Crystal; Symmetry; System; Theory; Remark; Result
CuAu-type In0.5Ga0.5P; -; -; PET-OMat-S (machine-learned potential); -; atomic volume 23.6 A^3/atom
tetragonal niobium phosphide; I4_1md, tetragonal; -; optB88-vdW; -; wavenumber of the lowest-lying optical phonon at the Brillouin zone centre (negative if imaginary) 174.6 cm^-1
monoclinic Cu7GeO8; Cm, monoclinic; -; DFT-LDA; doubtful: it includes the strain energy of another functional's geometry; ΔE_f -0.72 eV per atom
orthorhombic Sr2SnPbO6; Pmm2, orthorhombic; -; r2SCAN meta-GGA; doubtful: it includes the strain energy of another functional's geometry; ΔE_f -2.17 eV per atom
monoclinic ScGa2Al3N6; Cm, monoclinic; -; r2SCAN meta-GGA; -; hole conductivity effective mass (directional harmonic mean) 1.550 mₑ
tetragonal KLaZr2O6; I-42m, tetragonal; ε_biax = -2.4% in the (001) plane; LAK; -; hole conductivity effective mass (directional harmonic mean) 1.371 mₑ
orthorhombic PtAgCuTa; Pmmm, orthorhombic; -; EAM (force field); without LO-TO splitting; highest phonon wavenumber at q = 0 (without LO–TO splitting) 203 cm^-1
orthorhombic PbSnSTe; Pmm2, orthorhombic; ε_biax = -3% in the (001) plane; r2SCAN meta-GGA; -; atomic volume 30.4 A^3/atom
orthorhombic molybdenum digermanide; -; ε_biax = +3% in the (001) plane; DFT (PBEsol); -; "DOS within ~0.4 eV of E_F 0.154 states/eV per atom; energy difference ΔE with respect to the unstrained lattice 28.53 meV/atom; mean in-plane stress σ_∥ (positive = tensile) 9.421 GPa"
orthorhombic Mn3PdNi4; Cmmm, orthorhombic; -; MACE-MPA-0 (machine-learned potential); without LO-TO splitting; highest phonon wavenumber at q = 0 (without LO–TO splitting) 261 cm^-1
trigonal ordered In0.75Ga0.25Te0.25Se0.75; P3m1, trigonal; -; PET-OMat-S+D3(BJ) (machine-learned potential); -; compression modulus 28 GPa
rhombohedral LaPb2TaO6; R3, rhombohedral; ordering with R3 symmetry, 59% of pairs unlike; LAK; doubtful: it includes the strain energy of another functional's geometry; relative energy vs. the R-3 ordering with 73% heteroatomic pairs 21.99 meV/atom
Al2PAs; Pmn21; -0.8% biaxial strain in the (001) plane; PET-OMAD-S (machine-learned potential); -; atomic volume 21.4 A^3/atom
cubic Ti6IrAu; Pm-3, cubic; -; DFT-LDA; -; DOS within ~0.2 eV of E_F 1.240 states/eV per atom
trigonal LaYSc2O6; P-3m1, trigonal; ε_biax = +0.75% in the (0001) plane; PET-OMat-S (machine-learned potential); -; atomic volume 14.6 A^3/atom
GeSi7C8; P3m1; -; GLLB-SC; -; computed minimum direct band gap 4.599 eV